Simulation summary

Within r²SCAN+U+rVV10, VSnTlBr6 [P312, No. 149] is found to have a shortest V–Br bond length of 2.61 angstrom, a shortest Sn–Br bond length of 2.81 angstrom and a shortest Tl–Br bond length of 3.24 angstrom.